Computed values

Compound  Symmetry  System  Theory  Unit-cell edge length a [Å]  Unit cell dimension b [Å]  Unit cell dimension c [Å]  avg. dopant–NN distance (6 neighbors) [Å]  Relative change in volume per atom [%]
In5Ga2Te5Se2  Cm  Al substituting for In (site 4 of 5), 1 in 15  r2SCAN  7.371  4.261  24.45  2.883  -0.708